With DFT-r2SCAN, we obtain for RuNi2Ge4 (space group R-3m) an average volume per atom of 14.9 Å3/atom.

Calculations on Sc3Zn2Ga (space group P-3m1) with WC yield an electronic DOS in a window of about ±0.2 eV centered on the Fermi energy of 0.801 states/eV per atom.

With PET-OMat-S (machine-learned potential), we obtain for Ni2MnCu (space group C2/c) (remark: not the ground state) a formation energy from the elements of 0.01 eV atom⁻¹.

With rev-vdW-DF2, we obtain for Sb2Se2Te (space group R-3m) (-2% axial strain in the [0001] direction) an energy relative to the unstrained structure of 1.253 meV per atom and a longitudinal stress in uniaxial tension (+) or compression (−) of -0.673 GPa.

Calculations on HfZn2Sb (space group I-4m2) with MACE-MPA-0 (machine-learned potential) yield a shear modulus (VRH average) of 59.53 GPa, a Young's modulus (Voigt–Reuss–Hill average) of 151.0 GPa, a single-crystal elastic constant C11 of 161.8 GPa, a single-crystal elastic constant C12 of 103.4 GPa, a single-crystal elastic constant C13 of 62.26 GPa and a single-crystal elastic constant C33 of 200.0 GPa.

With PET-OMat-S (machine-learned potential), we obtain for V4CoZn (space group P4/mmm) (remark: without LO-TO splitting) a top zone-centre optical mode of 272 cm^-1.

Calculations on ZnHg4Se5 (space group I-4) with DFT-PBEsol yield a frequency of the lowest Γ-point optical mode (negative values denote imaginary frequencies) of 25.92 cm^-1.

With DFT-PBEsol, we obtain for orthorhombic Bi2SiO5 (space group Cmc2_1) (-1% equibiaxial strain in (100)) (remark: without LO-TO splitting) a top zone-centre optical mode of 1011 cm^-1.